Simulation summary

We ran r²SCAN on CrNiIrPt (space group No. 47) and found that its V/N is 13.3 Å³/atom.

We ran r²SCAN on CuAl7 (space group Fmmm) (on the lattice of AgAl7) and found that its room-temperature resistivity is 6.3 uOhm cm.

When ScCoPdIn (space group No. 216) is calculated with optB88-vdW, the average DOS within approximately ±0.2 eV of the Fermi level is 0.533 states/eV per atom, the average band velocity magnitude at EF is 4.222 10⁵ m/s, the spin polarization around the Fermi energy is 2.25 % and the highest spin moment of any atom is 0.949 μB.

When HfTiB4 (space group P6/mmm) (2 + 2 superlattice) is calculated with HSEsol+SOC, the computed Eg is 0.00 eV.